Calculated properties

GGA-PBEsol predicts that the (100) facet of tetragonal CoAu8 (space group I4/mmm, no. 139) (8.7 Å film) (remark: not the ground state; doubtful) has a surface formation energy of 1.30 J m⁻².
r2SCAN+D3(BJ) predicts that the (11-20) facet of trigonal Nb3VGa2C2 (space group P3m1, no. 156) (4.6 Å film) has a N(E) within ~0.2 eV of EF of 0.495 states/eV per atom.